Calculated properties

Task: estimate the PET-OMat-S (machine-learned potential) result for ordered Sn0.25Si0.75O2 (Cmmm, orthorhombic) (biaxial ε∥ = +1%, (001) plane).
Answer: mean atomic volume 9.2 A^3/atom

Task: estimate the DFT-PBEsol result for ZrMoN2 (P-3m1, trigonal).
Answer: mean atomic volume 10.9 A^3/atom